compound; space group; method; density of states at the Fermi energy [per eV per atom]
SrScIn; P6₃/mmc, No. 194; r²SCAN; 0.15
La3Cu2Zn9; Immm; r²SCAN; 0.53